Simulation summary

LDA run on cobalt nickel silicide (CoNiSi4) (space group P4/mmm, #123), (101)-oriented surface, 6.2 Å thick film finished: work function = 5.10 eV
PBEsol run on SrGa2Al2 (space group Imm2), (010) surface, 8.9 Å film finished: work function = 3.79 eV
r2SCAN run on Ni-Cu-Al compound NiCuAl (space group Cm, #8), (010)-oriented surface, 8.2 Å thick film finished: work function = 4.27 eV
LDA run on TiGe3S4Se4, sheet (remark: doubtful) finished: work function = 6.04 eV
r2SCAN run on Ni-Au-Cu-In compound NiAuCu2In2 (space group P3m1, #156), (11-20)-oriented surface, 6.6 Å thick film finished: work function = 4.56 eV
PBEsol run on strontium platinum silver arsenide (Sr2PtAgAs2) (space group P-6m2, #187), (11-20)-oriented surface, 6.5 Å thick film finished: work function = 3.84 eV
LDA run on gray antimony (Sb), (0001)-oriented surface, 7.4 Å thick film (remark: doubtful: the k-mesh, or the interpolation on it, may be too coarse) finished: work function = 4.55 eV [experiment: Sb (rhombohedral, R-3m): work function 4.6 eV]
LDA run on 2H-vanadium disulfide, sheet, layer count 5 (remark: doubtful) finished: work function = 6.17 eV
PBE run on Al2Cu, (100) film, about 13 Å thick, with Ni for the outermost Cu finished: work function = 4.29 eV
LDA run on MnP-type nickel monosilicide(001), 8.4 Å thick film finished: work function = 4.55 eV [experiment: NiSi (Pnma): work function 4.84 eV (approximate value)]
LDA run on Li-In compound Li5In4, (0001) film, approximately 9 Å thick, {111} in cubic notation (remark: doubtful) finished: work function = 3.01 eV
PBEsol run on hafnium tantalum selenide (HfTaSe4), sheet, -3% in-plane biaxial strain finished: work function = 4.85 eV
vdW-DF-C09 run on Co2AgCu4 (space group C2/m), (100) surface, 10.5 Å film finished: work function = 4.60 eV
PBEsol run on Mn-Ir compound Mn3Ir (space group P63/mmc, #194), (0001)-oriented surface, 4.0 Å thick film (remark: doubtful) finished: work function = 5.17 eV
PBE run on CaSb2 (space group Cmcm), (100) surface, 9.1 Å film finished: work function = 3.63 eV
r2SCAN run on fluorite-type AuIn2(110), 6.9 Å thick film finished: work function = 4.19 eV
PBE run on cobalt aluminum silicide (Co2AlSi2) (space group P-3m1, #164), (11-20)-oriented surface, 7.8 Å thick film finished: work function = 4.71 eV
PW91 run on HfTiSi2 (space group Pmn21), (100) surface, 9.2 Å film finished: work function = 3.75 eV
PBE run on iridium nickel silicide (IrNiSi2) (space group Pmc21, #26), (010)-oriented surface, 11.9 Å thick film finished: work function = 4.66 eV
PBE+D4 run on gamma-triphosphorus pentanitride(100) (space group Imm2, #44), 3.9 Å thick film finished: work function = 5.18 eV
PBE run on palladium nickel germanide (PdNiGe) (space group Amm2, #38), (010)-oriented surface, 16.6 Å thick film finished: work function = 4.64 eV
rev-vdW-DF2 run on titanium molybdenum telluride (TiMoTe4) (space group C2/m, #12), sheet, layer count 2 finished: work function = 5.26 eV
PBEsol run on Pd-Cd compound PdCd3 (space group Pm-3m, #221), (111)-oriented surface, 9.6 Å thick film (remark: doubtful: the k-mesh, or the interpolation on it, may be too coarse) finished: work function = 4.50 eV
RPBE run on InBi (space group P4/nmm), (100) surface, 7.3 Å film finished: work function = 3.63 eV
PBE run on tantalum zirconium nitride (TaZrN), (100) film, ~8 Å thick, outermost Zr replaced by Al finished: work function = 4.27 eV
PBEsol run on SiC (space group P63/mmc), (10-10) surface, 7.5 Å film finished: work function = 6.09 eV [experiment: SiC (4H, P63mc): work function 4.5 eV]
LDA run on ZrTiSi2 (space group Pmn21), (010) surface, 20.1 Å film finished: work function = 2.92 eV
rev-vdW-DF2 run on MnP-type PdSn(001), 12.6 Å thick film finished: work function = 4.35 eV
r2SCAN+rVV10 run on L12 Fe3Ga(111) (space group Pm-3m, #221), 6.2 Å thick film finished: work function = 4.86 eV
PBE run on Pt-Cu compound Pt3Cu (space group Pmmm, #47), (110)-oriented surface, 4.5 Å thick film finished: work function = 5.52 eV
PBEsol run on hafnium tungsten oxide (HfWO4) (space group P4/mmm, #123), (101)-oriented surface, 11.4 Å thick film finished: work function = 3.85 eV
PBE run on Li-Ag compound LiAg (space group P63/mmc, #194), (10-10)-oriented surface, 5.1 Å thick film finished: work function = 3.41 eV